At the DFT-HSE06 level, trigonal ordered WVS₀.₅Te₃.₅ [P3m1] ((0001) in-plane biaxial strain of +2%) shows a near-Fermi-level density of states (DOS, window half-width ≈ 0.4 eV) of 0.108 states/eV per atom, a DOS spin polarization near EF of 34.75 % and a largest single-site spin moment (m_max) of 1.492 μB.
According to r²SCAN+rVV10, La2SbSe [Fd-3m] has a near-Fermi-level density of states (DOS, window half-width ≈ 0.4 eV) of 0.441 states/eV per atom.
At the rev-vdW-DF2 level, Ru4FeAl3 [P4/mmm] (-2.25% uniaxial strain along [001]) shows a near-Fermi-level density of states (DOS, window half-width ≈ 0.4 eV) of 0.670 states/eV per atom and a largest single-site spin moment (m_max) of 2.273 μB.
According to DFT-r2SCAN, Ti2TaNbCo2Al10 [I4/mmm] has a near-Fermi-level density of states (DOS, window half-width ≈ 0.4 eV) of 0.677 states/eV per atom, a G_Hill of 89.13 GPa, a modulus of elasticity (Hill average) of 220.4 GPa, an elastic tensor component C11 of 318.2 GPa, an elastic tensor component C12 of 32.06 GPa and an elastic tensor component C13 of 76.87 GPa.
According to DFT-PBEsol, monoclinic Zr₅HfC₆ [C2/m] ((100) in-plane biaxial strain of +1.5%) has a near-Fermi-level density of states (DOS, window half-width ≈ 0.4 eV) of 0.162 states/eV per atom, an elastic strain energy of 8.185 meV/atom and a direction-averaged in-plane stress σip (positive for tension) of 7.192 GPa.
At the DFT-r2SCAN level, Ta5Ga3 [I4/mcm] (-0.8% biaxial strain in the (110) plane) shows a near-Fermi-level density of states (DOS, window half-width ≈ 0.4 eV) of 0.529 states/eV per atom, an elastic strain energy of 2.681 meV/atom and a direction-averaged in-plane stress σip (positive for tension) of -3.206 GPa.
According to AM05, Sn4Ta4TeSe3 [I4mm] (+1% biaxial strain in the (001) plane) has a near-Fermi-level density of states (DOS, window half-width ≈ 0.4 eV) of 0.425 states/eV per atom.
At the DFT-PBEsol level, tetragonal Ga₂Al₂Co₂Mn [P4mm] shows a near-Fermi-level density of states (DOS, window half-width ≈ 0.4 eV) of 0.643 states/eV per atom, a DOS spin polarization near EF of -27.37 % and a largest single-site spin moment (m_max) of 1.752 μB.